{"compound": "Ni₂LiSi", "space_group": "Fm-3m", "system": "orientation-averaged, single crystal, diffuse surface scattering (p = 0)", "method": "PBEsol + a Boltzmann size-effect model", "remark": "not checked against measurements; its bulk resistivity comes from a calculation that missed its lab check", "thin-film resistivity at 295 K (5 nm thick) [μΩ cm]": 12.5, "thin-film resistivity at 295 K (10 nm thick) [μΩ cm]": 9.42, "thin-film resistivity at 295 K (20 nm thick) [μΩ cm]": 7.71, "thin-film resistivity at 295 K (50 nm thick) [μΩ cm]": 6.61}
{"compound": "beta-tungsten monoboride", "system": "J ⟂ [001] within the (100) surface plane, single crystal, Fuchs-Sondheimer-type diffuse surfaces with p = 0", "method": "r²SCAN + a Boltzmann size-effect model", "remark": "not checked against measurements; its bulk resistivity comes from a calculation that missed its lab check", "thin-film resistivity at 295 K (5 nm thick) [μΩ cm]": 17.9, "thin-film resistivity at 295 K (10 nm thick) [μΩ cm]": 15.1, "thin-film resistivity at 295 K (20 nm thick) [μΩ cm]": 13.7}
{"compound": "Ti2AlC MAX phase", "space_group": "P63/mmc", "system": "(10-10) top surface, current in that plane and perpendicular to [-12-10], single crystal with fully diffuse surfaces", "method": "r²SCAN + a Boltzmann size-effect model", "remark": "not checked against measurements; its bulk resistivity comes from a calculation that missed its lab check", "thin-film resistivity at 295 K (5 nm thick) [μΩ cm]": 59.9, "thin-film resistivity at 295 K (10 nm thick) [μΩ cm]": 48.0, "thin-film resistivity at 295 K (20 nm thick) [μΩ cm]": 40.6}
{"compound": "ThCr2Si2-type Ir₂YSi₂", "system": "J ⟂ [1-10] within the (111) surface plane, single crystal, Fuchs-Sondheimer-type diffuse surfaces with p = 0", "method": "r²SCAN + a Boltzmann size-effect model", "remark": "not checked against measurements; its bulk resistivity comes from a calculation that missed its lab check", "thin-film resistivity at 295 K (5 nm thick) [μΩ cm]": 23.3, "thin-film resistivity at 295 K (10 nm thick) [μΩ cm]": 17.9, "thin-film resistivity at 295 K (20 nm thick) [μΩ cm]": 15.0}
{"compound": "Pt7Cu", "space_group": "Fm-3m", "system": "averaged over orientations, single crystal with fully diffuse surfaces", "method": "PBEsol + a Boltzmann size-effect model", "remark": "not checked against measurements; its bulk resistivity comes from a calculation that missed its lab check", "thin-film resistivity at 295 K (5 nm thick) [μΩ cm]": 13.2, "thin-film resistivity at 295 K (10 nm thick) [μΩ cm]": 10.6, "thin-film resistivity at 295 K (20 nm thick) [μΩ cm]": 9.27, "thin-film resistivity at 295 K (50 nm thick) [μΩ cm]": 8.49}
{"compound": "ZnNi₂Ge", "space_group": "Fm-3m", "system": "J ⟂ [1-10] within the (110) surface plane, single crystal, Fuchs-Sondheimer-type diffuse surfaces with p = 0", "method": "r²SCAN + a Boltzmann size-effect model", "remark": "not checked against measurements; its bulk resistivity comes from a calculation that missed its lab check", "thin-film resistivity at 295 K (5 nm thick) [μΩ cm]": 22.3, "thin-film resistivity at 295 K (10 nm thick) [μΩ cm]": 18.6, "thin-film resistivity at 295 K (20 nm thick) [μΩ cm]": 16.4}
{"compound": "rock-salt tin arsenide", "space_group": "Fm-3m", "system": "monocrystalline with (001) top facet, current flow along [110], zero surface specularity", "method": "r²SCAN + a Boltzmann size-effect model", "remark": "not checked against measurements; its bulk resistivity comes from a calculation that missed its lab check; the phonons aren't converged", "thin-film resistivity at 295 K (5 nm thick) [μΩ cm]": 14.1, "thin-film resistivity at 295 K (10 nm thick) [μΩ cm]": 11.8, "thin-film resistivity at 295 K (20 nm thick) [μΩ cm]": 10.6}
{"compound": "Co₂YB₂", "space_group": "I4/mmm", "system": "orientation-averaged, single crystal, diffuse surface scattering (p = 0)", "method": "r²SCAN + SOC + a Boltzmann size-effect model", "remark": "not checked against measurements; its bulk resistivity comes from a calculation that missed its lab check", "thin-film resistivity at 295 K (5 nm thick) [μΩ cm]": 27.9, "thin-film resistivity at 295 K (10 nm thick) [μΩ cm]": 20.5, "thin-film resistivity at 295 K (20 nm thick) [μΩ cm]": 16.6, "thin-film resistivity at 295 K (50 nm thick) [μΩ cm]": 14.2}
{"compound": "hcp ruthenium", "space_group": "P6₃/mmc", "system": "monocrystalline with (10-10) top facet, current flow along [-12-10], zero surface specularity", "method": "r²SCAN + a Boltzmann size-effect model", "thin-film resistivity at 295 K (5 nm thick) [μΩ cm]": 11.1, "thin-film resistivity at 295 K (10 nm thick) [μΩ cm]": 9.25, "thin-film resistivity at 295 K (20 nm thick) [μΩ cm]": 8.12}
{"compound": "CaNi2Ge2", "space_group": "I4/mmm", "system": "(100) top surface, current in that plane and perpendicular to [010], single crystal with fully diffuse surfaces", "method": "r²SCAN + a Boltzmann size-effect model", "remark": "not checked against measurements; its bulk resistivity comes from a calculation that missed its lab check", "thin-film resistivity at 295 K (5 nm thick) [μΩ cm]": 24.1, "thin-film resistivity at 295 K (10 nm thick) [μΩ cm]": 20.3, "thin-film resistivity at 295 K (20 nm thick) [μΩ cm]": 18.2}
{"compound": "Pt₈Ti", "space_group": "I4/mmm", "system": "orientation-averaged, single crystal, diffuse surface scattering (p = 0)", "method": "r²SCAN + SOC + a Boltzmann size-effect model", "remark": "not checked against measurements; its bulk resistivity comes from a calculation that missed its lab check", "thin-film resistivity at 295 K (5 nm thick) [μΩ cm]": 27.8, "thin-film resistivity at 295 K (10 nm thick) [μΩ cm]": 23.1, "thin-film resistivity at 295 K (20 nm thick) [μΩ cm]": 20.7, "thin-film resistivity at 295 K (50 nm thick) [μΩ cm]": 19.3}
{"compound": "hexagonal tantalum disilicide", "system": "J ⟂ [11-20] within the (0001) surface plane, single crystal, Fuchs-Sondheimer-type diffuse surfaces with p = 0", "method": "r²SCAN + a Boltzmann size-effect model", "remark": "not checked against measurements; its bulk resistivity comes from a calculation that missed its lab check", "thin-film resistivity at 295 K (5 nm thick) [μΩ cm]": 49.8, "thin-film resistivity at 295 K (10 nm thick) [μΩ cm]": 43.7, "thin-film resistivity at 295 K (20 nm thick) [μΩ cm]": 40.5}